We ran ωB97M-V/SMD//B3LYP-D4 on the third transition state in the aqueous cleavage of the W-O bond of WO2(OH)-OWO2OH (a cluster model of WO3) by two HF (3 further explicit waters, etchant at 1 mol/L, its parts already together, a path on which the metal first binds the new group; at this point: W-O breaks) and found that its central W atomic charge (IAO) is 2.21 e and its charge of the departing O atom in the intrinsic atomic orbital basis is -0.77 e.